First-principles data

Compound, Method, "Total solar absorptance of a smooth, flat surface [%]", Q_LSP (−ε′/ε″) at 633 nm, Optical reflectance for 633 nm light [%], Absolute reflectance anisotropy between polarizations at 633 nm [points]
1T-ZrTe₂, r2SCAN+D4, 58, 0.26, 49, 32